Calculations on SrIrZn2 [R3m] (-3% biaxial strain in the (0001) plane) with GGA-PBEsol (remark: without LO-TO splitting) yield a highest zone-center phonon of 268 cm-1.
With GGA-PBEsol, we obtain for tetragonal Al2PtNi [P4/mmm, no. 123] (-1.6% [001] uniaxial strain) (remark: without LO-TO splitting) a highest zone-center phonon of 343 cm-1.
Calculations on tetragonal Zn4BaSi3 [P4/mmm, no. 123] with HSE yield a calculated band gap of 0.00 eV.
Calculations on full-Heusler AlFe2Ta (+2.4% equibiaxial strain in (110)) with r²SCAN yield a volume of 13.0 Å³/atom.
With HSE12, we obtain for A15 iron a magnetic moment of 3.01 μB/atom. In the lab, Fe (α, bcc) shows a saturation moment per atom of 2.2 μB (low temperature).
With MS1, we obtain for AlB2-type titanium diboride a density of states within about 0.2 eV of the Fermi level of 0.137 states/eV per atom.
With BEEF-vdW, we obtain for SiBr2Cl [C2/m] (at 1.5 GPa) a volume of 31.5 Å³/atom.
Calculations on LiNbO3-type zinc metatitanate [R3c, no. 161] (-4.5% [0001] uniaxial strain) with HSE yield a calculated band gap of 4.58 eV. In experiments on unstrained ZnTiO3 (R-3), the band gap is 3.1 eV.
Calculations on monoclinic Ir3Mn [P2/m, no. 10] with PBEsol+SOC yield a density of states within about 0.4 eV of the Fermi level of 1.060 states/eV per atom, a largest spin moment on one atom of 2.893 μB and a largest orbital moment on one atom, in size of 0.111 μB.
With HSE, we obtain for tetragonal Sc2MgCSb [P4/mmm, no. 123] an elastic constant C33 of 184.4 GPa, an elastic constant C44 of 77.17 GPa, a Poisson's ratio (Hill average) of 0.190, a longitudinal speed of sound in a polycrystal of 6.654 km/s, a transverse speed of sound in a polycrystal of 4.117 km/s and an elastic Debye temperature of 516.4 K.
With r2SCAN+D3(BJ), we obtain for Lu3InC2F4 [Cm] a mean electronic relative permittivity of 5.824 and a long-wavelength refractive index (mean over directions) of 2.413.
Calculations on trigonal TiSi3C4 [P3m1, no. 156] (+1.6% [0001] uniaxial strain) with r²SCAN yield a mean transverse strain of -0.216 %.